crystal; symmetry; functional; result
KSmGeSe4; P21; r2SCAN+rVV10; "conduction-band density-of-states effective mass 3.4 m_0; NC (300 K) 1.6e+20 per cm³; gap to the next-higher conduction band 0.25 eV; hole mass 0.75 m_0; m*_DOS,h 1.6 m_0; valence band effective density of states Nv at 300 K 5.3e+19 per cm³"
Cs2LiPa2Se6; C2/m; r2SCAN+rVV10; "conduction-band density-of-states effective mass 9.7 m_0; NC (300 K) 7.6e+20 per cm³; energy offset of the next same-spin conduction band 0.00 eV; energy of the opposite-spin conduction band minimum above the CBM 0.26 eV; hole mass 39 m_0; m*_DOS,h 11 m_0"
PbZn(SeO4)2; R-3; r2SCAN meta-GGA; "conduction-band density-of-states effective mass 0.64 m_0; NC (300 K) 1.3e+19 per cm³; gap to the next-higher conduction band 1.25 eV; hole mass 5.0 m_0; m*_DOS,h 15 m_0; valence band effective density of states Nv at 300 K 1.4e+21 per cm³"
Ba5F2Ga6; P-3c1; r2SCAN meta-GGA; "conduction-band density-of-states effective mass 2.3 m_0; NC (300 K) 8.9e+19 per cm³; gap to the next-higher conduction band 0.00 eV; hole mass 0.85 m_0; m*_DOS,h 0.85 m_0; valence band effective density of states Nv at 300 K 2e+19 per cm³"